First-principles data

TaMnSb in P4/nmm by DFT-r2SCAN => modulus of rigidity (G) 31 GPa, E 84 GPa
AgCu2VO4 in C2/c, #15 by DFT-r2SCAN => ρ_calc 5.73 g/cc, energy relative to competing phases 42 meV atom⁻¹, cohesive energy per atom 4.69 eV atom⁻¹